Simulation summary

RaAlSi5O2N7 (space group P1, triclinic) was studied in r2SCAN + spin-orbit coupling, where its VB spin splitting equals 0.00 meV, its conduction-band spin splitting Δ_c equals 2 meV and its conduction band spin splitting parameter α_c equals 0.13 eV Å.
Within r2SCAN + spin-orbit coupling, In5GaS6 (space group P21/m, monoclinic) is found to have a VB spin splitting of 0.00 meV, a valence-band spin-splitting coefficient α of 0.00 eV Å, a conduction-band spin splitting Δ_c of 0.00 meV and a conduction band spin splitting parameter α_c of 0.00 eV Å.
AuGaO2 (space group R-3m, rhombohedral) was studied in r2SCAN + spin-orbit coupling, where its VB spin splitting equals 0.00 meV, its valence-band spin-splitting coefficient α equals 0.00 eV Å, its conduction-band spin splitting Δ_c equals 0.00 meV and its conduction band spin splitting parameter α_c equals 0.00 eV Å.
Within r2SCAN + spin-orbit coupling, ZnTiN2 (space group Pna21) is found to have a VB spin splitting of 5 meV and a conduction-band spin splitting Δ_c of 2 meV.
Within r2SCAN + spin-orbit coupling, BaZrS3 (space group Pm-3m, cubic) is found to have a VB spin splitting of 0.00 meV, a valence-band spin-splitting coefficient α of 0.00 eV Å, a split-off gap in the conduction band of 0.062 eV, a conduction-band spin splitting Δ_c of 0.00 meV and a conduction band spin splitting parameter α_c of 0.00 eV Å.
Within r2SCAN + spin-orbit coupling, monoclinic TlGaS2 (space group C2/c, monoclinic) is found to have a VB spin splitting of 0.00 meV, a valence-band spin-splitting coefficient α of 0.00 eV Å, a conduction-band spin splitting Δ_c of 0.00 meV and a conduction band spin splitting parameter α_c of 0.00 eV Å.
Within r2SCAN + spin-orbit coupling, SrGaF5 (space group I4/m) is found to have a VB spin splitting of 0.00 meV, a valence-band spin-splitting coefficient α of 0.00 eV Å, a conduction-band spin splitting Δ_c of 0.00 meV and a conduction band spin splitting parameter α_c of 0.00 eV Å.
CsTlHg2Se4 (space group I222) was studied in r2SCAN + spin-orbit coupling, where its VB spin splitting equals 66 meV, its conduction-band spin splitting Δ_c equals 0.00 meV and its conduction band spin splitting parameter α_c equals 0.17 eV Å.
Within r2SCAN + spin-orbit coupling, Ag2S (space group P4/nmm) is found to have a VB spin splitting of 0.00 meV, a valence-band spin-splitting coefficient α of 0.00 eV Å, a conduction-band spin splitting Δ_c of 0.00 meV and a conduction band spin splitting parameter α_c of 0.00 eV Å.
Within r2SCAN + spin-orbit coupling, Pb5(PO4)3F (space group P63/m, hexagonal) is found to have a VB spin splitting of 0.00 meV, a valence-band spin-splitting coefficient α of 0.00 eV Å, a conduction-band spin splitting Δ_c of 0.00 meV and a conduction band spin splitting parameter α_c of 0.00 eV Å.
Within r2SCAN + spin-orbit coupling, FrRhF4 (space group C2/c, monoclinic) is found to have a VB spin splitting of 0.00 meV, a valence-band spin-splitting coefficient α of 0.00 eV Å, a conduction-band spin splitting Δ_c of 0.00 meV and a conduction band spin splitting parameter α_c of 0.00 eV Å.
Within r2SCAN + spin-orbit coupling, TiP2O7 (space group P21/c, monoclinic) is found to have a VB spin splitting of 0.00 meV, a valence-band spin-splitting coefficient α of 0.00 eV Å, a conduction-band spin splitting Δ_c of 0.00 meV and a conduction band spin splitting parameter α_c of 0.00 eV Å.